Calculated properties

RPBE//rev-vdW-DF2 run on the reaction Mo((CH3)3CN)2(N(CH3)2)2* → Mo((CH3)3CN)2(N(CH3)2)* + N(CH3)2* on Si-terminated tetragonal MoSi2(112) precovered with 15.7 Si per nm², 1.65 nm² cell (remark: the surface itself rearranges; the layer rearranges into a lower form than its reference; the search may have missed a lower arrangement of the layer; the layer is metastable; the clean surface was searched harder than the layer; it binds differently on the clean surface) finished: ΔE_a,app (covered − clean), with gas-phase reference states = -0.14 eV
r2SCAN+rVV10//rev-vdW-DF2 run on the reaction NH3* → NH2* + H* on Ir(111) precovered with 1.9 (MeCp) per nm², 1.61 nm² cell (remark: the same calculation in rev-vdW-DF2 missed its lab check on clean surfaces' barriers; the clean surface's cell may differ in width) finished: ΔE_a,app (covered − clean), with gas-phase reference states = 0.19 eV
RPBE//rev-vdW-DF2 run on reaction Ni(acac)2* → Ni(CH3C(O)CC(CH3)O)(acac)* + H* on Al/Ni-terminated NiAl(110) precovered with 2.4 CH3 per nm², 1.64 nm² cell, acac: acetylacetonate finished: ΔE_a,app (covered − clean), with gas-phase reference states = 0.29 eV
rev-vdW-DF2 run on the reaction HCOOH* → CHOH* + O* on Mo(110) precovered with 1.7 PhEt per nm², 1.75 nm² cell, PhEt: ethylbenzene (remark: this method missed its lab check on clean surfaces' barriers; the search may have missed a lower arrangement of the layer; the clean surface's cell may differ in width) finished: ΔE_a,app (covered − clean), with gas-phase reference states = 0.14 eV
r2SCAN+rVV10//rev-vdW-DF2 run on reaction H2* → 2 H* on Ru(0001) precovered with 0.6 cymene per nm², 1.59 nm² cell, cymene: p-cymene (remark: the same calculation in rev-vdW-DF2 missed its lab check on clean surfaces' barriers; the clean surface's cell may differ in width; the top lies below the separated reactants or products) finished: ΔE_a,app (covered − clean), with gas-phase reference states = 0.02 eV
RPBE//rev-vdW-DF2 run on BH3* + Cl* → BH2* + HCl* over Rh(111) at an Cl precoverage of 4.0 per nm², 1.01 nm² of surface per periodic cell (remark: only an estimate, as no saddle converged; the clean surface's value is doubtful; the top lies below the separated reactants or products) finished: ΔE_a,app (covered − clean), with gas-phase reference states = 0.28 eV
r2SCAN+rVV10//rev-vdW-DF2 run on the reaction Ni(tmeda)Cl2* → Ni(CH3N(CH2)CH2CH2N(CH3)CH3)Cl2* + H* on Ni/Si-terminated NiSi(111) precovered with 2.6 Si per nm², 1.54 nm² cell, tmeda: tetramethylethylenediamine (remark: the same calculation in rev-vdW-DF2 missed its lab check on clean surfaces' barriers; may be bound too weakly, as this method favours another spin; it binds differently on the clean surface) finished: ΔE_a,app (covered − clean), with gas-phase reference states = 1.14 eV
optB88-vdW//rev-vdW-DF2 run on the reaction SiCl3I* → SiCl3* + I* on Si-terminated C54-TiSi2(111) precovered with 8.8 Si per nm², 1.36 nm² cell (remark: the same calculation in rev-vdW-DF2 missed its lab check on clean surfaces' barriers; it binds differently on the clean surface) finished: ΔE_a,app (covered − clean), with gas-phase reference states = 0.12 eV
RPBE//rev-vdW-DF2 run on reaction Cu(iPr-amd)* → Cu(CH3CH(CH2)NC(CH3)NCH(CH3)CH3)* + H* on Al-terminated θ-CuAl2(001) precovered with 21.9 Cu per nm², 1.83 nm² cell, iPr-amd: N,N'-diisopropylacetamidinate (remark: the surface itself rearranges; counts from the reactant's rearranged layer; the top may be too high, as its layer is in a higher form than the reactant's; the layer is metastable; the clean surface was searched harder than the layer) finished: ΔE_a,app (covered − clean), with gas-phase reference states = 0.50 eV